Calculated properties

At the r²SCAN+rVV10 level, a free-standing (011) film of 8 cation layers cut from polar orthorhombic (Pca21) Hf0.5Zr0.5O2 (polar axis c, Hf and Zr in alternate planes, with 3 NH3 taken up on each face per 37 Å² cell) (remark: not checked against measurements; some molecules are loosely bound and turn easily; sensitive to the arrangement of H) shows a ΔE_vac (P+ surface minus P− surface) of -0.93 eV. According to LDA on r²SCAN+rVV10 geometries, the 5-cation-layer unsupported (011) slab of polar Pmn2_1 HfO₂ (indexed on a 3.4 × 5.1 × 3.8 Å cell, 1×2 cell, with 1 × (O²⁻ added on the positive face and O²⁻ taken off on the negative face) per 87 Å² cell) (remark: not checked against measurements; it may have no barrier to the lower form; only metastable) has a ΔE_vac (P+ surface minus P− surface) of -0.50 eV. According to LDA on r²SCAN+rVV10 geometries, a free-standing (001) film of 8 cation layers cut from polar orthorhombic (Pca21) ZrO2 (polar axis c, with 1 × (OH⁻ added on the positive face and H⁺ added on the negative face) per 27 Å² cell) (remark: not checked against measurements; sensitive to the arrangement of H) has a ΔE_vac (P+ surface minus P− surface) of 0.12 eV.